{"compound": "Na2FeAlO4", "space_group": "P21, monoclinic", "method": "r2SCAN+U", "film strain on (0001) sapphire in the best-matching simple epitaxial relationship [%]": 3.4}